Computed values

- a-InGaZnO4 (cooling rate 3 K/ps), Ga atom (with a share of the trapped electrons; neighbours O at 1.86, 1.87 and 1.91 Å; nearest metal In at 2.64 Å; 2.58 Å from the defect) at an O vacancy holding one H (charge -1; as H on metal; the missing O was bonded to 1 In, 1 Ga and 1 Zn; nearest metals Zn at 1.7 Å, In at 2.0 Å, Ga at 2.6 Å, Ga at 3.4 Å and Ga at 3.6 Å): r2SCAN (remark: a learned potential made the glass; metals trap two of the electrons, and in HSE06 such forms are almost never as stable as charge +1) Δns in the atomic sphere relative to the same atom without the defect 0.09
- non-crystalline Ga-Zn oxide of metal composition Ga:Zn = 1:2, Zn atom (with a share of the trapped electrons; neighbours O at 2.01 and 2.05 Å; nearest metal Zn at 2.43 Å; 2.66 Å from the defect) at interstitial H (charge -1; as a hydroxyl; nearest metals Ga at 2.5 Å, Zn at 2.6 Å, Ga at 2.7 Å, Zn at 2.7 Å and Zn at 2.7 Å): r2SCAN (remark: a learned potential made the glass; metals trap two of the electrons, and in HSE06 such forms are almost never as stable as charge +1) Δns in the atomic sphere relative to the same atom without the defect 0.16
- non-crystalline In-Zn oxide of metal composition In:Zn = 1:1, In atom (with a share of the trapped electrons; neighbours O at 2.16, 2.18, 2.23, 2.24 and 2.25 Å; nearest metal Zn at 2.92 Å; 1.94 Å from the defect) at an O vacancy with one H 3.4 Å away (charge -1; as H on metal; the missing O was bonded to 3 In and 1 Zn; the metals nearest to the vacant site are Zn at 1.6 Å, In at 1.9 Å, In at 1.9 Å, In at 2.8 Å and In at 3.4 Å): r2SCAN (remark: a learned potential made the glass; it may ionize in a larger cell; metals trap two of the electrons, and in HSE06 such forms are almost never as stable as charge +1) Δns in the atomic sphere relative to the same atom without the defect 0.06
- non-crystalline In-Ga oxide of metal composition In:Ga = 1:1, Ga atom (with a share of the trapped electrons; neighbours O at 1.85, 1.89 and 1.96 Å; nearest metal In at 2.63 Å; 1.43 Å from the defect) at an O vacancy (charge 0; the missing O was bonded to 1 In and 2 Ga; nearest metals Ga at 1.4 Å, In at 1.9 Å, Ga at 2.2 Å, In at 3.6 Å and Ga at 3.7 Å): r2SCAN (remark: a learned potential made the glass) Δns in the atomic sphere relative to the same atom without the defect 0.10
- amorphous indium gallium zinc oxide with an atomic ratio of In:Ga:Zn = 1:4:1, Ga atom (with a share of the trapped electrons; neighbours O at 1.86, 1.90 and 1.98 Å; nearest metal Ga at 2.37 Å; 1.72 Å from the defect) at an O vacancy holding one H (charge -1; as H on metal; the missing O was bonded to 3 Ga; nearest metals Ga at 1.7 Å, Ga at 1.7 Å, Ga at 1.7 Å, Ga at 3.5 Å and Ga at 3.7 Å): r2SCAN (remark: a learned potential made the glass; metals trap two of the electrons, and in HSE06 such forms are almost never as stable as charge +1) Δns in the atomic sphere relative to the same atom without the defect 0.16
- amorphous In-Ga-Zn oxide (In:Ga:Zn = 5:1:6), In atom (with a share of the trapped electrons; neighbours O at 2.07, 2.12, 2.14 and 2.16 Å; nearest metal In at 3.02 Å; 1.91 Å from the defect) at an O vacancy (charge 0; the missing O was bonded to 2 In and 2 Zn; nearest metals In at 1.8 Å, In at 1.9 Å, Zn at 2.0 Å, Zn at 2.6 Å and Ga at 3.7 Å): r2SCAN (remark: a learned potential made the glass) Δns in the atomic sphere relative to the same atom without the defect 0.05
- non-crystalline In-Zn oxide of metal composition In:Zn = 5:1, In atom (with a share of the trapped electrons; neighbours O at 2.13, 2.22, 2.25 and 2.27 Å; nearest metal In at 3.02 Å; 1.81 Å from the defect) at an O vacancy (charge 0; the missing O was bonded to 3 In; nearest metals In at 1.8 Å, In at 1.9 Å, In at 2.2 Å, Zn at 3.4 Å and Zn at 3.5 Å): r2SCAN (remark: a learned potential made the glass; it may ionize in a larger cell; includes a lasting rearrangement of the glass) Δns in the atomic sphere relative to the same atom without the defect 0.12
- amorphous In-Ga-Zn oxide (In:Ga:Zn = 1:1:4), In atom (with a share of the trapped electrons; neighbours O at 2.04, 2.10 and 2.30 Å; nearest metal Zn at 2.73 Å; 1.82 Å from the defect) at an O vacancy holding one H (charge -1; as H on metal; the missing O was bonded to 1 In and 2 Zn; nearest metals Zn at 1.6 Å, Zn at 1.8 Å, In at 1.8 Å, In at 2.8 Å and Zn at 2.8 Å): r2SCAN (remark: a learned potential made the glass; metals trap two of the electrons, and in HSE06 such forms are almost never as stable as charge +1) Δns in the atomic sphere relative to the same atom without the defect 0.12
- amorphous Ga2O3 (a-Ga2O3), Ga atom (with a share of the trapped electrons; neighbours O at 1.85, 1.87 and 1.90 Å; nearest metal Ga at 2.44 Å; 3.36 Å from the defect) at interstitial H (charge -1; as a hydroxyl; nearest metals Ga at 2.4 Å, Ga at 2.6 Å, Ga at 3.0 Å, Ga at 3.4 Å and Ga at 3.4 Å): r2SCAN (remark: a learned potential made the glass; metals trap two of the electrons; includes a lasting rearrangement of the glass) Δns in the atomic sphere relative to the same atom without the defect 0.10
- amorphous In-Ga-Zn oxide (In:Ga:Zn = 2:3:1), Ga atom (with a share of the trapped electrons; neighbours O at 1.87, 1.87 and 1.89 Å; nearest metal Ga at 2.64 Å; 1.59 Å from the defect) at an O vacancy (charge 0; the missing O was bonded to 1 In and 2 Ga; nearest metals Ga at 1.6 Å, Ga at 1.6 Å, In at 2.3 Å, Ga at 3.5 Å and Ga at 3.8 Å): r2SCAN (remark: a learned potential made the glass) Δns in the atomic sphere relative to the same atom without the defect 0.06
- non-crystalline Ga-Zn oxide of metal composition Ga:Zn = 1:1, Ga atom (with a share of the trapped electrons; neighbours O at 1.85, 1.87 and 2.02 Å; nearest metal Ga at 2.55 Å; 1.7 Å from the defect) at an O vacancy (charge 0; the missing O was bonded to 2 Ga and 1 Zn; nearest metals Ga at 1.5 Å, Ga at 1.7 Å, Ga at 3.5 Å, Ga at 3.6 Å and Zn at 3.6 Å): r2SCAN (remark: a learned potential made the glass; includes a lasting rearrangement of the glass) Δns in the atomic sphere relative to the same atom without the defect 0.08
- non-crystalline In-Zn oxide of metal composition In:Zn = 2:1, In atom (with a share of the trapped electrons; neighbours O at 2.12, 2.15, 2.28 and 2.56 Å; nearest metal In at 2.97 Å; 4.5 Å from the defect) at interstitial H (charge -1; as a hydroxyl; nearest metals Zn at 2.5 Å, Zn at 2.6 Å, In at 2.7 Å, In at 2.8 Å and In at 2.9 Å): r2SCAN (remark: a learned potential made the glass; metals trap two of the electrons, and in HSE06 such forms are almost never as stable as charge +1; includes a lasting rearrangement of the glass) Δns in the atomic sphere relative to the same atom without the defect 0.08
- non-crystalline In-Ga oxide of metal composition In:Ga = 3:1, In atom (with a share of the trapped electrons; neighbours O at 2.13, 2.20, 2.22 and 2.37 Å; nearest metal In at 2.88 Å; 4.44 Å from the defect) at interstitial H (charge -1; as a hydroxyl; nearest metals In at 2.5 Å, Ga at 2.7 Å, In at 2.8 Å, In at 2.8 Å and In at 3.1 Å): r2SCAN (remark: a learned potential made the glass; metals trap two of the electrons, and in HSE06 such forms are almost never as stable as charge +1) Δns in the atomic sphere relative to the same atom without the defect 0.11
- non-crystalline In-Ga oxide of metal composition In:Ga = 1:2, In atom (with a share of the trapped electrons; neighbours O at 2.13, 2.18, 2.23, 2.25 and 2.55 Å; nearest metal In at 2.86 Å; 4.11 Å from the defect) at an O vacancy holding one H (charge -1; as H on metal; the missing O was bonded to 3 Ga; nearest metals Ga at 1.9 Å, Ga at 2.1 Å, Ga at 2.4 Å, Ga at 2.7 Å and Ga at 3.4 Å): r2SCAN (remark: a learned potential made the glass; it may ionize in a larger cell; metals trap two of the electrons, and in HSE06 such forms are almost never as stable as charge +1) Δns in the atomic sphere relative to the same atom without the defect 0.08
- amorphous In2O3 (a-In2O3), In atom (with a share of the trapped electrons; neighbours O at 2.08, 2.09, 2.15 and 2.47 Å; nearest metal In at 2.82 Å; 4.18 Å from the defect) at interstitial H (charge -1; as a hydroxyl; nearest metals In at 2.5 Å, In at 2.6 Å, In at 2.8 Å, In at 2.9 Å and In at 3.3 Å): r2SCAN (remark: a learned potential made the glass; it may ionize in a larger cell; metals trap two of the electrons, and in HSE06 such forms are almost never as stable as charge +1) Δns in the atomic sphere relative to the same atom without the defect 0.12
- amorphous In-Ga-Zn oxide (In:Ga:Zn = 1:3:6), Zn atom (with a share of the trapped electrons; neighbours O at 1.91, 2.00 and 2.12 Å; nearest metal Zn at 2.48 Å; 3.45 Å from the defect) at interstitial H (charge -1; as a hydroxyl; nearest metals Zn at 2.4 Å, Ga at 2.4 Å, Zn at 2.5 Å, Zn at 2.6 Å and Ga at 2.6 Å): r2SCAN (remark: a learned potential made the glass; metals trap two of the electrons, and in HSE06 such forms are almost never as stable as charge +1; includes a lasting rearrangement of the glass) Δns in the atomic sphere relative to the same atom without the defect 0.08
- amorphous Ga-Zn oxide (Ga:Zn = 5:1), Ga atom (with a share of the trapped electrons; neighbours O at 1.92, 1.92, 1.93 and 2.33 Å; nearest metal Ga at 2.41 Å; 1.76 Å from the defect) at an O vacancy (charge 0; the missing O was bonded to 3 Ga and 1 Zn; nearest metals Ga at 1.4 Å, Ga at 1.8 Å, Zn at 2.6 Å, Ga at 2.8 Å and Ga at 3.5 Å): r2SCAN (remark: a learned potential made the glass; includes a lasting rearrangement of the glass) Δns in the atomic sphere relative to the same atom without the defect 0.11
- amorphous indium gallium zinc oxide with an atomic ratio of In:Ga:Zn = 10:1:1, In atom (with a share of the trapped electrons; neighbours O at 2.14, 2.15 and 2.26 Å; nearest metal In at 2.85 Å; 2.05 Å from the defect) at an O vacancy (charge 0; the missing O was bonded to 3 In and 1 Zn; nearest metals In at 2.1 Å, In at 2.1 Å, Zn at 2.6 Å, In at 2.9 Å and Zn at 3.7 Å): r2SCAN (remark: a learned potential made the glass) Δns in the atomic sphere relative to the same atom without the defect 0.18
- non-crystalline In-Zn oxide of metal composition In:Zn = 1:5, Zn atom (with a share of the trapped electrons; neighbours O at 1.86, 1.92 and 1.93 Å; nearest metal Zn at 2.81 Å; 3.41 Å from the defect) at an O vacancy (charge 0; the missing O was bonded to 4 Zn; nearest metals Zn at 1.6 Å, Zn at 1.7 Å, Zn at 1.8 Å, Zn at 2.0 Å and Zn at 3.4 Å): r2SCAN (remark: a learned potential made the glass) Δns in the atomic sphere relative to the same atom without the defect 0.06
- amorphous indium gallium zinc oxide with an atomic ratio of In:Ga:Zn = 3:1:1, In atom (with a share of the trapped electrons; neighbours O at 2.13, 2.24, 2.25, 2.26 and 2.31 Å; nearest metal In at 2.89 Å; 2.47 Å from the defect) at an O vacancy holding one H (charge -1; as H on metal; the missing O was bonded to 4 In; nearest metals In at 2.1 Å, In at 2.1 Å, In at 2.5 Å, In at 2.6 Å and In at 2.8 Å): r2SCAN (remark: a learned potential made the glass; it may ionize in a larger cell; metals trap two of the electrons, and in HSE06 such forms are almost never as stable as charge +1) Δns in the atomic sphere relative to the same atom without the defect 0.07
- amorphous In-Ga-Zn oxide (In:Ga:Zn = 3:1:2), In atom (with a share of the trapped electrons; neighbours O at 2.15, 2.17 and 2.41 Å; nearest metal Zn at 2.99 Å; 1.99 Å from the defect) at an O vacancy holding one H (charge -1; as H on metal; the missing O was bonded to 1 In and 3 Zn; nearest metals Zn at 1.7 Å, Zn at 1.9 Å, In at 2.0 Å, Zn at 2.1 Å and Zn at 3.3 Å): r2SCAN (remark: a learned potential made the glass; it may ionize in a larger cell; metals trap two of the electrons, and in HSE06 such forms are almost never as stable as charge +1) Δns in the atomic sphere relative to the same atom without the defect 0.25
- amorphous In-Ga-Zn oxide (In:Ga:Zn = 2:1:3), In atom (with a share of the trapped electrons; neighbours O at 2.17, 2.25, 2.26 and 2.42 Å; nearest metal Zn at 2.65 Å; 3.68 Å from the defect) at an O vacancy holding one H (charge -1; as H on metal; the missing O was bonded to 3 In and 1 Zn; nearest metals In at 2.0 Å, In at 2.1 Å, Zn at 2.4 Å, Zn at 3.2 Å and Zn at 3.2 Å): r2SCAN (remark: a learned potential made the glass; it may ionize in a larger cell; metals trap two of the electrons, and in HSE06 such forms are almost never as stable as charge +1; includes a lasting rearrangement of the glass) Δns in the atomic sphere relative to the same atom without the defect 0.20
- non-crystalline Ga-Zn oxide of metal composition Ga:Zn = 1:5, Zn atom (with a share of the trapped electrons; neighbours O at 1.94, 2.05 and 2.06 Å; nearest metal Zn at 2.52 Å; 2.62 Å from the defect) at interstitial H (charge -1; as a hydroxyl; nearest metals Ga at 2.2 Å, Ga at 2.5 Å, Zn at 2.6 Å, Zn at 2.6 Å and Zn at 2.9 Å): r2SCAN (remark: a learned potential made the glass; it may ionize in a larger cell; metals trap two of the electrons, and in HSE06 such forms are almost never as stable as charge +1) Δns in the atomic sphere relative to the same atom without the defect 0.08